CoNi2Pd [P4/mmm], +2% biaxial strain in the (001) plane, other dimensions held by DFT-PBEsol -> DOS within ~0.2 eV of E_F 1.186 states/eV per atom, mean Fermi velocity ⟨v_F⟩ 2.920 10⁵ m/s, spin polarisation in the vicinity of the Fermi level -67.89 %, max. atomic spin moment m_s 1.807 μB, magnetocrystalline anisotropy energy (MAE, easy axis positive) -0.043 meV/atom, E_MCA/V (easy axis positive) -0.575 MJ/m³
Pt2CuZn [Cmmm] by TM -> DOS within ~0.2 eV of E_F 0.393 states/eV per atom, mean Fermi velocity ⟨v_F⟩ 6.605 10⁵ m/s, ΔE (vs. I4/mmm phase) 4.41 meV/atom
Cu2NiSn [R3m] by DFT (LDA) -> DOS within ~0.2 eV of E_F 0.423 states/eV per atom
Au3In [Pmmn], +2.25% biaxial strain in the (001) plane by vdW-DF-cx -> DOS within ~0.2 eV of E_F 0.323 states/eV per atom
CaIr2Al7 [I4/mmm] by DFT-r2SCAN -> DOS within ~0.2 eV of E_F 0.467 states/eV per atom, G_VRH 53.56 GPa, aggregate Young's modulus Y (VRH) 136.2 GPa, C11 183.5 GPa, C12 45.84 GPa, C13 71.14 GPa
Sc2FeGa4Ge2 [I4/mmm] by vdW-DF2 -> DOS within ~0.2 eV of E_F 0.405 states/eV per atom
Ta3Cr5 [Cmmm], +1.5% uniaxial strain along [010] by OFR2 -> DOS within ~0.2 eV of E_F 0.703 states/eV per atom, strain energy per atom 1.904 meV/atom, σ_uniaxial (tensile > 0) 2.952 GPa
YAu4Ga [Cmmm], on the lattice of YCu4Ga by rMS-RPBEl -> DOS within ~0.2 eV of E_F 0.437 states/eV per atom
PbCd2SnSe4 [Pmmm] by DFT-PBEsol -> DOS within ~0.2 eV of E_F 0.170 states/eV per atom
CaCuO2 [Cmmm], +0.5% uniaxial strain along [001] by vdW-DF-cx -> DOS within ~0.2 eV of E_F 0.266 states/eV per atom
BaSrHg2Sb2 [P-3m1] by DFT-PBEsol -> DOS within ~0.2 eV of E_F 0.354 states/eV per atom
Ru3Co3Ni [I4mm], -1.5% biaxial strain in the (001) plane by DFT-r2SCAN -> DOS within ~0.2 eV of E_F 1.008 states/eV per atom, spin polarisation in the vicinity of the Fermi level -13.27 %, max. atomic spin moment m_s 2.045 μB
Hf4BO3 [Pm-3m], on the lattice of Hf4BN3 by DFT-PBEsol -> DOS within ~0.2 eV of E_F 0.423 states/eV per atom, G_VRH 94.64 GPa, aggregate Young's modulus Y (VRH) 248.2 GPa, C11 468.5 GPa, C12 94.57 GPa, C44 57.77 GPa
YRu2Li3 [P6/mmm] by DFT-PBEsol -> DOS within ~0.2 eV of E_F 0.798 states/eV per atom, spin polarisation in the vicinity of the Fermi level -9.66 %, G_VRH 20.40 GPa, aggregate Young's modulus Y (VRH) 56.17 GPa, C11 125.7 GPa, C12 110.7 GPa
L12 VPt3, +3% biaxial strain in the (001) plane, other dimensions held by DFT-PBEsol -> DOS within ~0.2 eV of E_F 1.172 states/eV per atom, spin polarisation in the vicinity of the Fermi level 74.70 %, max. atomic spin moment m_s 1.440 μB, ⟨σ_∥⟩ (tension positive) 15.33 GPa; vs measured: unstrained VPt3 (phase not stated): ordered moment 1 μB (for V, 1.7 K, atomically ordered)
PuNi5 [P6/mmm] by r2SCAN+SOC (remark: doubtful: the run may have ended in a false, metastable or unconverged electronic or spin state) -> DOS within ~0.2 eV of E_F 1.074 states/eV per atom, max. atomic spin moment m_s 4.387 μB
AuPb [P2_1/m] by DFT-HSE06 -> DOS within ~0.2 eV of E_F 0.366 states/eV per atom, mean Fermi velocity ⟨v_F⟩ 11.39 10⁵ m/s
MnFeCoNi [R3m], +3% biaxial strain in the (0001) plane by optPBE-vdW -> DOS within ~0.2 eV of E_F 1.415 states/eV per atom, mean Fermi velocity ⟨v_F⟩ 2.429 10⁵ m/s, spin polarisation in the vicinity of the Fermi level -13.26 %, max. atomic spin moment m_s 2.299 μB
Ni2Cu3 [Immm], +1% biaxial strain in the (100) plane by HISS (remark: doubtful: the cells may be in different spin or electronic states, so their differences needn't come from the stated change) -> DOS within ~0.2 eV of E_F 0.242 states/eV per atom, spin polarisation in the vicinity of the Fermi level -15.80 %, max. atomic spin moment m_s 0.976 μB, strain energy per atom 38.70 meV/atom
MnTiZr6 [P-6m2] by PBEsol+SOC -> DOS within ~0.2 eV of E_F 1.141 states/eV per atom, max. atomic spin moment m_s 3.541 μB, maximum magnitude of the site-projected orbital moment 0.003 μB
CaCrF6 [Fm-3m] by r2SCAN+SOC -> DOS within ~0.2 eV of E_F 0.924 states/eV per atom, max. atomic spin moment m_s 2.006 μB, maximum magnitude of the site-projected orbital moment 0.123 μB
HfTaAl [P6_3/mmc] by DFT-PBEsol -> DOS within ~0.2 eV of E_F 0.372 states/eV per atom, G_VRH 78.23 GPa, aggregate Young's modulus Y (VRH) 200.3 GPa, C11 266.6 GPa, C12 124.7 GPa, C13 59.89 GPa
BaMg2LaCu [P4/mmm] by DFT-HSE06 -> DOS within ~0.2 eV of E_F 0.527 states/eV per atom
Zr2MnIr2NiAl2 [P-4m2] by DFT-PBEsol -> DOS within ~0.2 eV of E_F 0.522 states/eV per atom